Computed values

## amorphous oxide with a metal composition of In:Ga:Zn = 3:2:1, O atom (neighbours Zn at 2.02 Å (which has 4 O), In at 2.20 Å (5 O), In at 2.26 Å (4 O), In at 2.28 Å (6 O); 2.2 Å from the defect) at an O vacancy (charge +1; the missing O was bonded to 3 In and 1 Ga; nearest metals In at 1.6 Å, Ga at 2.0 Å, In at 2.5 Å, In at 2.7 Å and Zn at 3.3 Å)
r²SCAN results
remark: not checked against measurements; a learned potential made the glass; it may ionize in a larger cell; this form is never the stable one in HSE06
isotropic ¹⁷O hyperfine coupling: -87.0 MHz
principal ¹⁷O hyperfine value (smallest in size): -84.0 MHz
principal ¹⁷O hyperfine value (middle in size): -85.0 MHz
principal ¹⁷O hyperfine value (largest in size): -93.0 MHz

## low-density amorphous structure of InGaZnO4 at 5.53 grams per cubic centimetre, O atom (neighbours In at 2.03 Å (which has 4 O), In at 2.07 Å (5 O), In at 2.18 Å (6 O); 3.32 Å from the defect) at an O vacancy (charge +1; the missing O was bonded to 2 In and 2 Zn; nearest metals In at 1.9 Å, In at 2.2 Å, Zn at 2.4 Å, Zn at 3.1 Å and Zn at 3.6 Å)
HSE06 on r2SCAN geometries results
remark: not checked against measurements; a learned potential made the glass; this form is never the stable one in HSE06
isotropic ¹⁷O hyperfine coupling: -17.6 MHz
principal ¹⁷O hyperfine value (smallest in size): -7.8 MHz
principal ¹⁷O hyperfine value (middle in size): -8.4 MHz
principal ¹⁷O hyperfine value (largest in size): -36.5 MHz

## amorphous oxide with a metal composition of In:Ga:Zn = 2:1:1, O atom (neighbours Ga at 1.84 Å (which has 3 O), In at 2.21 Å (6 O), In at 2.23 Å (5 O); 2.9 Å from the defect) at an O vacancy (charge +1; the missing O was bonded to 1 In, 1 Ga and 1 Zn; nearest metals Ga at 1.6 Å, In at 2.3 Å, Zn at 2.6 Å, Ga at 3.4 Å and Zn at 3.5 Å)
r²SCAN results
remark: not checked against measurements; a learned potential made the glass; this form is never the stable one in HSE06
isotropic ¹⁷O hyperfine coupling: -35.9 MHz
principal ¹⁷O hyperfine value (smallest in size): -24.5 MHz
principal ¹⁷O hyperfine value (middle in size): -24.9 MHz
principal ¹⁷O hyperfine value (largest in size): -58.3 MHz

## amorphous oxide of Ga and Zn in the atomic ratio 5:1, O atom (neighbours Ga at 1.83 Å (which has 3 O), Ga at 1.87 Å (4 O), Zn at 1.89 Å (4 O); 3.31 Å from the defect) at an O vacancy (charge +1; the missing O was bonded to 3 Ga and 1 Zn; nearest metals Ga at 1.6 Å, Zn at 2.2 Å, Ga at 2.5 Å, Ga at 2.5 Å and Ga at 3.2 Å)
LAK on r2SCAN geometries results
remark: not checked against measurements; a learned potential made the glass; this form is never the stable one in HSE06
isotropic ¹⁷O hyperfine coupling: -52.4 MHz
principal ¹⁷O hyperfine value (smallest in size): -41.0 MHz
principal ¹⁷O hyperfine value (middle in size): -41.2 MHz
principal ¹⁷O hyperfine value (largest in size): -74.8 MHz

## amorphous oxide with a metal composition of In:Ga:Zn = 2:1:2, O atom (neighbours Zn at 1.90 Å (which has 3 O), In at 2.07 Å (5 O), In at 2.07 Å (4 O); 3.07 Å from the defect) at an O vacancy (charge +1; the missing O was bonded to 1 In and 3 Zn; nearest metals Zn at 1.6 Å, Zn at 1.9 Å, In at 2.5 Å, Zn at 3.2 Å and Zn at 3.5 Å)
LAK on r2SCAN geometries results
remark: not checked against measurements; a learned potential made the glass; this form is never the stable one in HSE06
isotropic ¹⁷O hyperfine coupling: -26.3 MHz
principal ¹⁷O hyperfine value (smallest in size): -20.0 MHz
principal ¹⁷O hyperfine value (middle in size): -20.2 MHz
principal ¹⁷O hyperfine value (largest in size): -38.8 MHz

## amorphous oxide with a metal composition of In:Ga:Zn = 1:3:2, O atom (neighbours Ga at 1.86 Å (which has 5 O), Ga at 1.89 Å (4 O), Zn at 2.02 Å (4 O); 2.46 Å from the defect) at interstitial H (charge 0; as H on metal; nearest metals Zn at 1.8 Å, Ga at 2.4 Å, Ga at 2.6 Å, Ga at 3.1 Å and Ga at 3.3 Å)
HSE06 on r2SCAN geometries results
remark: a learned potential made the glass; this form is never the stable one in HSE06
isotropic ¹⁷O hyperfine coupling: -31.1 MHz
principal ¹⁷O hyperfine value (smallest in size): -21.8 MHz
principal ¹⁷O hyperfine value (middle in size): -21.9 MHz
principal ¹⁷O hyperfine value (largest in size): -49.5 MHz

## amorphous In-Ga-Zn oxide (In:Ga:Zn = 1:4:1), O atom (neighbours Ga at 1.88 Å (which has 4 O), Ga at 2.00 Å (5 O), Ga at 2.14 Å (6 O); 2.95 Å from the defect) at an O vacancy (charge +1; the missing O was bonded to 1 In and 1 Ga; nearest metals Ga at 1.9 Å, In at 1.9 Å, Ga at 2.7 Å, Zn at 3.0 Å and Ga at 3.6 Å)
HSE06 on r2SCAN geometries results
remark: not checked against measurements; a learned potential made the glass; this form is never the stable one in HSE06
isotropic ¹⁷O hyperfine coupling: -27.5 MHz
principal ¹⁷O hyperfine value (smallest in size): -19.9 MHz
principal ¹⁷O hyperfine value (middle in size): -20.1 MHz
principal ¹⁷O hyperfine value (largest in size): -42.3 MHz

## amorphous In-Zn oxide (In:Zn = 1:1), O atom (neighbours Zn at 2.01 Å (which has 4 O), Zn at 2.03 Å (4 O), Zn at 2.09 Å (4 O), In at 2.24 Å (5 O); 2.35 Å from the defect) at interstitial H (charge 0; as H on metal; nearest metals Zn at 1.8 Å, Zn at 1.8 Å, Zn at 2.9 Å, Zn at 3.1 Å and In at 3.6 Å)
r²SCAN results
remark: a learned potential made the glass; this form is never the stable one in HSE06
isotropic ¹⁷O hyperfine coupling: -52.0 MHz
principal ¹⁷O hyperfine value (smallest in size): -18.0 MHz
principal ¹⁷O hyperfine value (middle in size): -19.0 MHz
principal ¹⁷O hyperfine value (largest in size): -120 MHz

## amorphous oxide with a metal composition of In:Ga:Zn = 5:1:6, O atom (neighbours Ga at 1.88 Å (which has 5 O), Zn at 2.00 Å (4 O), In at 2.12 Å (6 O); 2.57 Å from the defect) at an O vacancy holding two H (charge +1; as two H on metals; the missing O was bonded to 4 Zn; nearest metals Zn at 1.8 Å, Zn at 1.9 Å, Zn at 1.9 Å, Zn at 2.1 Å and Ga at 3.5 Å)
r²SCAN results
remark: a learned potential made the glass; the structure isn't a minimum in HSE06; this form is never the stable one in HSE06
isotropic ¹⁷O hyperfine coupling: -15.9 MHz
principal ¹⁷O hyperfine value (smallest in size): -4.3 MHz
principal ¹⁷O hyperfine value (middle in size): -4.4 MHz
principal ¹⁷O hyperfine value (largest in size): -39.1 MHz

## amorphous In-Ga-Zn oxide (In:Ga:Zn = 1:1:2), O atom (neighbours Zn at 1.86 Å (which has 3 O), Ga at 1.87 Å (4 O), In at 2.27 Å (6 O); 3.2 Å from the defect) at an O vacancy (charge +1; the missing O was bonded to 1 In, 1 Ga and 2 Zn; nearest metals In at 1.8 Å, Zn at 2.4 Å, Zn at 2.4 Å, Ga at 2.7 Å and Zn at 3.4 Å)
HSE06 on r2SCAN geometries results
remark: not checked against measurements; a learned potential made the glass; this form is never the stable one in HSE06
isotropic ¹⁷O hyperfine coupling: -13.8 MHz
principal ¹⁷O hyperfine value (smallest in size): -3.2 MHz
principal ¹⁷O hyperfine value (middle in size): -3.3 MHz
principal ¹⁷O hyperfine value (largest in size): -35.0 MHz

## amorphous In-Ga-Zn oxide (In:Ga:Zn = 1:2:1), O atom (neighbours Ga at 1.85 Å (which has 3 O), Ga at 1.86 Å (4 O), Zn at 1.99 Å (4 O); 2.88 Å from the defect) at an O vacancy (charge +1; the missing O was bonded to 1 In, 2 Ga and 1 Zn; nearest metals Ga at 1.8 Å, In at 2.4 Å, Ga at 2.4 Å, Zn at 2.4 Å and Ga at 3.5 Å)
r²SCAN results
remark: not checked against measurements; a learned potential made the glass; this form is never the stable one in HSE06
isotropic ¹⁷O hyperfine coupling: -48.6 MHz
principal ¹⁷O hyperfine value (smallest in size): -35.4 MHz
principal ¹⁷O hyperfine value (middle in size): -35.5 MHz
principal ¹⁷O hyperfine value (largest in size): -75.0 MHz

## amorphous Ga2O3, O atom (neighbours Ga at 1.83 Å (which has 4 O), Ga at 1.85 Å (4 O), Ga at 1.99 Å (4 O); 2.99 Å from the defect) at an O vacancy holding one H (charge 0; as H on metal; the missing O was bonded to 3 Ga; nearest metals Ga at 1.9 Å, Ga at 2.0 Å, Ga at 2.4 Å, Ga at 3.4 Å and Ga at 3.6 Å)
HSE06 on r2SCAN geometries results
remark: not checked against measurements; a learned potential made the glass; it may ionize in a larger cell; this form is never the stable one in HSE06
isotropic ¹⁷O hyperfine coupling: -204 MHz
principal ¹⁷O hyperfine value (smallest in size): -198 MHz
principal ¹⁷O hyperfine value (middle in size): -199 MHz
principal ¹⁷O hyperfine value (largest in size): -216 MHz